Within r2SCAN, the (101) face of BaPd2Ge2 in I4/mmm, No. 139 is found to have a work function of 4.12 eV. Within r2SCAN, the (101) face of RaNi2As2 in I4/mmm, No. 139 (nonmagnetic calculation) is found to have a work function of 3.98 eV.